Calculated properties

We ran r2SCAN meta-GGA on Nb3Ru (space group Pm-3n) and found that its highest phonon energy is 37 meV.